We ran r2SCAN+U+rVV10 on Bi2Co2O5 (space group Pc) and found that its maximum local moment m_max is 2.56 Bohr magnetons, its saturation magnetization is 0.00 T and its E(lowest non-FM order) − E(FM) is -9 meV per magnetic atom. When Y2TaS5 (space group R-3m) is calculated with r2SCAN+rVV10, the V/N is 23.4 A^3/atom. When the NaBaAsO4(10-11) surface (space group P3m1) is calculated with DFT (r2SCAN), the E_surf is 0.61 J m⁻². When Sc2VN3 (space group C2/m) is calculated with DFT (r2SCAN), the E_f is -1.85 eV atom⁻¹.